Relaxed structures from a DFT study of CH3N(CH3)CHCH adsorbed on Co/Si-terminated CoSi2(110)

They can include metastable forms and reference structures, such as a clean host or a free molecule. Learned potentials proposed many of the starting structures, and made any amorphous part.

A slab (C4Co30H8NSi60), relaxed in rev-vdW-DF2 with the first 54 atoms held:
103
Lattice="11.3475 0 0 -3.7825 10.6985 0 0 0 25" pbc="T T F"
Co 0 0 6
Si 6.935 0.446 6
Si 9.456 1.337 6
Co 5.043 1.783 6
Si 0.63 2.229 6
Si 3.152 3.12 6
Co -1.261 3.566 6
Si 5.674 4.012 6
Si 8.195 4.904 6
Co 3.783 5.349 6
Si -0.63 5.795 6
Si 1.891 6.687 6
Co -2.522 7.132 6
Si 4.413 7.578 6
Si 6.935 8.47 6
Co 2.522 8.915 6
Si -1.891 9.361 6
Si 0.63 10.253 6
Si 1.261 0.446 7.891
Co 8.195 0.892 7.891
Si 3.783 1.337 7.891
Si 6.304 2.229 7.891
Co 1.891 2.675 7.891
Si 8.826 3.12 7.891
Si 0 4.012 7.891
Co 6.935 4.458 7.891
Si 2.522 4.904 7.891
Si 5.043 5.795 7.891
Co 0.63 6.241 7.891
Si 7.565 6.687 7.891
Si -1.261 7.578 7.891
Co 5.674 8.024 7.891
Si 1.261 8.47 7.891
Si 3.782 9.361 7.891
Co -0.63 9.807 7.891
Si 6.304 10.253 7.891
Co 0 0 9.783
Si 6.935 0.446 9.783
Si 9.456 1.337 9.783
Co 5.043 1.783 9.783
Si 0.63 2.229 9.783
Si 3.152 3.12 9.783
Co -1.261 3.566 9.783
Si 5.674 4.012 9.783
Si 8.195 4.904 9.783
Co 3.783 5.349 9.783
Si -0.63 5.795 9.783
Si 1.891 6.687 9.783
Co -2.522 7.132 9.783
Si 4.413 7.578 9.783
Si 6.935 8.47 9.783
Co 2.522 8.915 9.783
Si -1.891 9.361 9.783
Si 0.63 10.253 9.783
Co 8.204 0.876 11.632
Co 1.907 2.644 11.631
Si 8.822 3.087 11.643
Si 0.043 3.984 11.629
Co 5.649 8.022 11.6
Co -0.617 9.811 11.595
Si 1.252 0.423 11.687
Si 3.809 1.327 11.701
Si 6.316 2.215 11.679
Si 2.509 4.886 11.671
Si 5.021 5.812 11.693
Co 0.59 6.249 11.741
Si 7.571 6.757 11.74
Si -1.298 7.604 11.713
Si 1.266 8.496 11.694
Si 3.767 9.356 11.701
Si 6.321 10.237 11.695
Co 6.969 4.494 11.775
Co -1.23 3.541 13.443
Si 5.538 3.941 13.417
Si 6.987 0.484 13.536
Si 9.504 1.31 13.532
Si 0.62 2.165 13.527
Si 3.114 3.094 13.547
Co 3.742 5.335 13.544
Si 1.971 6.743 13.464
Si -1.752 9.511 13.548
Co 5.058 1.748 13.568
Si 8.31 4.97 13.554
Si -0.66 5.765 13.583
Si 4.425 7.601 13.573
Si 6.745 8.444 13.581
Co 2.521 8.953 13.57
Si 0.581 10.22 13.581
Co 7.591 10.604 13.584
Co 8.743 7.354 13.682
C -1.18 6.798 15.045
H 6.245 6.17 15.512
H -0.552 7.583 15.477
N 8.174 5.293 15.574
C 8.856 6.63 15.567
H -1.423 4.173 16.006
H 6.298 4.486 16.13
C 6.809 5.457 16.127
H 8.38 3.323 16.321
C 8.904 4.286 16.394
H 8.523 7.248 16.41
H 6.881 5.841 17.159
H 8.937 4.627 17.441

A slab (C4Co30H8NSi60), relaxed in rev-vdW-DF2 with the first 54 atoms held:
103
Lattice="11.3475 0 0 -3.7825 10.6985 0 0 0 25" pbc="T T F"
Co 0 0 6
Si 6.935 0.446 6
Si 9.456 1.337 6
Co 5.043 1.783 6
Si 0.63 2.229 6
Si 3.152 3.12 6
Co -1.261 3.566 6
Si 5.674 4.012 6
Si 8.195 4.904 6
Co 3.783 5.349 6
Si -0.63 5.795 6
Si 1.891 6.687 6
Co -2.522 7.132 6
Si 4.413 7.578 6
Si 6.935 8.47 6
Co 2.522 8.915 6
Si -1.891 9.361 6
Si 0.63 10.253 6
Si 1.261 0.446 7.891
Co 8.195 0.892 7.891
Si 3.783 1.337 7.891
Si 6.304 2.229 7.891
Co 1.891 2.675 7.891
Si 8.826 3.12 7.891
Si 0 4.012 7.891
Co 6.935 4.458 7.891
Si 2.522 4.904 7.891
Si 5.043 5.795 7.891
Co 0.63 6.241 7.891
Si 7.565 6.687 7.891
Si -1.261 7.578 7.891
Co 5.674 8.024 7.891
Si 1.261 8.47 7.891
Si 3.782 9.361 7.891
Co -0.63 9.807 7.891
Si 6.304 10.253 7.891
Co 0 0 9.783
Si 6.935 0.446 9.783
Si 9.456 1.337 9.783
Co 5.043 1.783 9.783
Si 0.63 2.229 9.783
Si 3.152 3.12 9.783
Co -1.261 3.566 9.783
Si 5.674 4.012 9.783
Si 8.195 4.904 9.783
Co 3.783 5.349 9.783
Si -0.63 5.795 9.783
Si 1.891 6.687 9.783
Co -2.522 7.132 9.783
Si 4.413 7.578 9.783
Si 6.935 8.47 9.783
Co 2.522 8.915 9.783
Si -1.891 9.361 9.783
Si 0.63 10.253 9.783
Co 1.875 2.648 11.617
Co 0.639 6.244 11.616
Co -0.621 9.807 11.612
Si 1.24 0.411 11.735
Si 3.781 1.339 11.691
Si 6.292 2.233 11.685
Si 8.818 3.152 11.664
Si 0.012 4.017 11.666
Co 6.919 4.47 11.662
Si 2.521 4.882 11.69
Si 5.013 5.792 11.705
Si 7.583 6.68 11.677
Si -1.262 7.577 11.694
Co 5.661 8.027 11.654
Si 1.265 8.47 11.693
Si 3.767 9.354 11.695
Si 6.33 10.26 11.713
Co 8.227 0.9 11.753
Si 6.812 0.42 13.458
Si 0.658 2.219 13.539
Co -1.229 3.579 13.507
Si 5.638 3.999 13.501
Si 8.251 4.909 13.517
Si -0.596 5.808 13.541
Si 1.84 6.658 13.548
Si 4.374 7.554 13.523
Si 6.963 8.393 13.452
Si -1.799 9.372 13.549
Si 9.474 1.408 13.619
Co 5.002 1.791 13.562
Si 3.056 3.092 13.575
Co 3.75 5.326 13.573
Co -2.506 7.141 13.573
Co 2.496 8.898 13.568
Si 0.576 10.232 13.568
Co -3.739 10.572 13.678
C 9.809 0.212 15.01
H 5.347 10.063 15.152
C 10.868 0.41 15.916
H 0.012 1.385 15.965
H 7.414 8.232 16.288
H 5.861 8.924 16.851
H -1.787 9.857 16.903
N 7.485 10.261 16.901
C 6.944 8.922 17.02
H 1.532 0.81 17.401
C -2.533 10.451 17.465
H 7.143 8.546 18.032
H -2.524 10.135 18.517

A slab (C4Co30H8NSi60), relaxed in rev-vdW-DF2 with the first 54 atoms held:
103
Lattice="11.3475 0 0 -3.7825 10.6985 0 0 0 25" pbc="T T F"
Co 0 0 6
Si 6.935 0.446 6
Si 9.456 1.337 6
Co 5.043 1.783 6
Si 0.63 2.229 6
Si 3.152 3.12 6
Co -1.261 3.566 6
Si 5.674 4.012 6
Si 8.195 4.904 6
Co 3.783 5.349 6
Si -0.63 5.795 6
Si 1.891 6.687 6
Co -2.522 7.132 6
Si 4.413 7.578 6
Si 6.935 8.47 6
Co 2.522 8.915 6
Si -1.891 9.361 6
Si 0.63 10.253 6
Si 1.261 0.446 7.891
Co 8.195 0.892 7.891
Si 3.783 1.337 7.891
Si 6.304 2.229 7.891
Co 1.891 2.675 7.891
Si 8.826 3.12 7.891
Si 0 4.012 7.891
Co 6.935 4.458 7.891
Si 2.522 4.904 7.891
Si 5.043 5.795 7.891
Co 0.63 6.241 7.891
Si 7.565 6.687 7.891
Si -1.261 7.578 7.891
Co 5.674 8.024 7.891
Si 1.261 8.47 7.891
Si 3.782 9.361 7.891
Co -0.63 9.807 7.891
Si 6.304 10.253 7.891
Co 0 0 9.783
Si 6.935 0.446 9.783
Si 9.456 1.337 9.783
Co 5.043 1.783 9.783
Si 0.63 2.229 9.783
Si 3.152 3.12 9.783
Co -1.261 3.566 9.783
Si 5.674 4.012 9.783
Si 8.195 4.904 9.783
Co 3.783 5.349 9.783
Si -0.63 5.795 9.783
Si 1.891 6.687 9.783
Co -2.522 7.132 9.783
Si 4.413 7.578 9.783
Si 6.935 8.47 9.783
Co 2.522 8.915 9.783
Si -1.891 9.361 9.783
Si 0.63 10.253 9.783
Co 1.9 2.675 11.613
Co 0.614 6.214 11.618
Co -0.623 9.81 11.616
Si 1.259 0.444 11.694
Co 8.183 0.895 11.651
Si 3.787 1.338 11.693
Si 6.289 2.221 11.695
Si 8.852 3.127 11.713
Si -0.021 3.977 11.736
Si 2.52 4.905 11.691
Si 5.032 5.8 11.685
Si 7.557 6.718 11.664
Si -1.249 7.583 11.666
Co 5.659 8.036 11.662
Si 1.26 8.448 11.69
Si 3.752 9.358 11.705
Si 6.322 10.247 11.678
Co 6.966 4.466 11.753
Si 6.9 0.423 13.525
Si 9.479 1.257 13.456
Si 0.722 2.24 13.55
Si 5.551 3.986 13.457
Si -0.603 5.784 13.54
Co -2.489 7.145 13.507
Si 4.376 7.565 13.5
Si 6.99 8.475 13.517
Si -1.859 9.375 13.541
Si 0.579 10.225 13.547
Co 0.014 0.01 13.574
Co 5.018 1.765 13.568
Si 3.098 3.099 13.568
Si 8.214 4.974 13.618
Co 3.741 5.357 13.562
Si 1.796 6.659 13.575
Co 2.489 8.893 13.573
Co 10.129 3.438 13.679
C 8.544 3.778 15.009
H 7.864 2.931 15.149
C 9.598 3.975 15.92
H -1.255 4.948 15.969
H 9.915 1.099 16.297
H 8.362 1.796 16.855
H 0.717 2.722 16.929
N 9.99 3.129 16.909
C 9.445 1.79 17.027
H 0.251 4.375 17.42
C -0.033 3.318 17.484
H 9.64 1.415 18.04
H -0.033 3.004 18.536

A slab (C4Co30H8NSi60), relaxed in rev-vdW-DF2 with the first 54 atoms held:
103
Lattice="11.3475 0 0 -3.7825 10.6985 0 0 0 25" pbc="T T F"
Co 0 0 6
Si 6.935 0.446 6
Si 9.456 1.337 6
Co 5.043 1.783 6
Si 0.63 2.229 6
Si 3.152 3.12 6
Co -1.261 3.566 6
Si 5.674 4.012 6
Si 8.195 4.904 6
Co 3.783 5.349 6
Si -0.63 5.795 6
Si 1.891 6.687 6
Co -2.522 7.132 6
Si 4.413 7.578 6
Si 6.935 8.47 6
Co 2.522 8.915 6
Si -1.891 9.361 6
Si 0.63 10.253 6
Si 1.261 0.446 7.891
Co 8.195 0.892 7.891
Si 3.783 1.337 7.891
Si 6.304 2.229 7.891
Co 1.891 2.675 7.891
Si 8.826 3.12 7.891
Si 0 4.012 7.891
Co 6.935 4.458 7.891
Si 2.522 4.904 7.891
Si 5.043 5.795 7.891
Co 0.63 6.241 7.891
Si 7.565 6.687 7.891
Si -1.261 7.578 7.891
Co 5.674 8.024 7.891
Si 1.261 8.47 7.891
Si 3.782 9.361 7.891
Co -0.63 9.807 7.891
Si 6.304 10.253 7.891
Co 0 0 9.783
Si 6.935 0.446 9.783
Si 9.456 1.337 9.783
Co 5.043 1.783 9.783
Si 0.63 2.229 9.783
Si 3.152 3.12 9.783
Co -1.261 3.566 9.783
Si 5.674 4.012 9.783
Si 8.195 4.904 9.783
Co 3.783 5.349 9.783
Si -0.63 5.795 9.783
Si 1.891 6.687 9.783
Co -2.522 7.132 9.783
Si 4.413 7.578 9.783
Si 6.935 8.47 9.783
Co 2.522 8.915 9.783
Si -1.891 9.361 9.783
Si 0.63 10.253 9.783
Co 8.203 0.871 11.636
Co 1.895 2.675 11.616
Co 0.644 6.237 11.613
Co -0.663 9.824 11.624
Si 1.212 0.466 11.734
Si 3.787 1.343 11.698
Si 6.292 2.204 11.704
Si 8.838 3.128 11.678
Si -0.002 4.004 11.697
Co 6.927 4.438 11.66
Si 2.529 4.895 11.693
Si 5.032 5.784 11.689
Si 7.574 6.654 11.658
Si -1.245 7.581 11.663
Si 1.241 8.481 11.683
Si 3.757 9.362 11.701
Si 6.334 10.258 11.719
Co 5.698 8.034 11.761
Si 6.935 0.457 13.544
Si 9.381 1.414 13.49
Si 5.64 4 13.509
Si 8.235 4.922 13.521
Si -0.604 5.798 13.528
Co -2.493 7.131 13.495
Si 4.282 7.527 13.451
Si -1.912 9.395 13.505
Co 5.029 1.765 13.574
Si 0.71 2.274 13.569
Si 3.098 3.076 13.57
Co -1.247 3.561 13.571
Co 3.754 5.32 13.569
Si 1.83 6.67 13.56
Si 6.993 8.42 13.641
Co 2.463 8.923 13.563
Si 0.547 10.239 13.555
Co 11.296 0.11 13.693
C 6.428 9.574 14.993
H 5.357 9.824 14.971
C 7.163 10.296 15.965
H -1.733 8.445 16.078
H 10.529 0.553 16.308
H 7.959 7.846 16.391
H 2.36 0.418 16.652
C -2.618 8.546 16.736
N -3.139 9.895 16.731
C 1.503 0.21 17.32
H 0.94 1.142 17.457
H -2.315 8.289 17.763
H -1.902 10.56 18.291

A slab (C4Co30H8NSi60), relaxed in rev-vdW-DF2 with the first 54 atoms held:
103
Lattice="11.3475 0 0 -3.7825 10.6985 0 0 0 25" pbc="T T F"
Co 0 0 6
Si 6.935 0.446 6
Si 9.456 1.337 6
Co 5.043 1.783 6
Si 0.63 2.229 6
Si 3.152 3.12 6
Co -1.261 3.566 6
Si 5.674 4.012 6
Si 8.195 4.904 6
Co 3.783 5.349 6
Si -0.63 5.795 6
Si 1.891 6.687 6
Co -2.522 7.132 6
Si 4.413 7.578 6
Si 6.935 8.47 6
Co 2.522 8.915 6
Si -1.891 9.361 6
Si 0.63 10.253 6
Si 1.261 0.446 7.891
Co 8.195 0.892 7.891
Si 3.783 1.337 7.891
Si 6.304 2.229 7.891
Co 1.891 2.675 7.891
Si 8.826 3.12 7.891
Si 0 4.012 7.891
Co 6.935 4.458 7.891
Si 2.522 4.904 7.891
Si 5.043 5.795 7.891
Co 0.63 6.241 7.891
Si 7.565 6.687 7.891
Si -1.261 7.578 7.891
Co 5.674 8.024 7.891
Si 1.261 8.47 7.891
Si 3.782 9.361 7.891
Co -0.63 9.807 7.891
Si 6.304 10.253 7.891
Co 0 0 9.783
Si 6.935 0.446 9.783
Si 9.456 1.337 9.783
Co 5.043 1.783 9.783
Si 0.63 2.229 9.783
Si 3.152 3.12 9.783
Co -1.261 3.566 9.783
Si 5.674 4.012 9.783
Si 8.195 4.904 9.783
Co 3.783 5.349 9.783
Si -0.63 5.795 9.783
Si 1.891 6.687 9.783
Co -2.522 7.132 9.783
Si 4.413 7.578 9.783
Si 6.935 8.47 9.783
Co 2.522 8.915 9.783
Si -1.891 9.361 9.783
Si 0.63 10.253 9.783
Co 8.195 0.891 11.632
Co 1.892 2.664 11.625
Co 5.662 8.029 11.648
Co -0.636 9.816 11.622
Si 1.247 0.44 11.71
Si 3.793 1.344 11.704
Si 6.295 2.223 11.695
Si 8.829 3.115 11.678
Si 0.003 4.006 11.713
Co 6.95 4.454 11.652
Si 2.528 4.885 11.695
Si 5.053 5.8 11.675
Co 0.625 6.236 11.666
Si 7.56 6.685 11.679
Si -1.264 7.588 11.71
Si 1.248 8.477 11.695
Si 3.782 9.364 11.674
Si 6.316 10.259 11.698
Si 6.948 0.471 13.543
Si 9.432 1.298 13.547
Si 0.664 2.243 13.549
Si 3.127 3.114 13.544
Co 10.057 3.505 13.53
Si 5.695 3.999 13.527
Co 3.836 5.338 13.529
Si 1.939 6.699 13.488
Co 8.776 7.155 13.533
Si 6.909 8.482 13.531
Co 2.546 8.957 13.521
Si -1.862 9.377 13.548
Si 0.605 10.247 13.532
Co 11.343 0 13.586
Co 5.047 1.787 13.579
Si 8.223 4.912 13.575
Si -0.667 5.774 13.57
Si 4.4 7.581 13.585
C 0.628 6.107 14.972
H 1.09 5.202 15.384
H -0.064 8.084 15.523
C 0.581 7.245 15.809
H 3.139 6.424 16.628
N 1.31 7.451 16.9
H 0.582 9.41 17.083
C 2.298 6.471 17.343
H 2.339 9.235 17.342
H 1.843 5.474 17.416
C 1.356 8.77 17.522
H 2.676 6.767 18.328
H 1.192 8.681 18.606
